{"compound": "SrIn2P2", "space_group": "R-3m, No. 166", "system": "substitutional Zn on the In site, 1 in 14", "method": "HSE06", "calculated largest spacing between adjacent energy levels near the Fermi level [eV]": 0.709, "calculated occupied-unoccupied gap [eV]": 0.000}
{"compound": "ZrNi2Si2", "space_group": "I4/mmm, No. 139", "system": "substitutional Re on the Ni site, 1 in 10", "method": "BEEF-vdW", "remark": "doubtful: it includes the strain energy of another functional's geometry", "ΔE_sub [eV]": 1.30}
{"compound": "Ga2S5", "space_group": "I4/m", "method": "HSE06", "theoretical density [g/cc]": 3.322, "lattice parameter along the a axis [Å]": 6.952, "c-axis length [Å]": 6.200, "avg. distance from S to its 3 NNs [Å]": 2.345}
{"compound": "Ti2NbCo3", "space_group": "C2/c, No. 15", "method": "HISS", "DOS within ~0.4 eV of EF [states/eV per atom]": 0.277}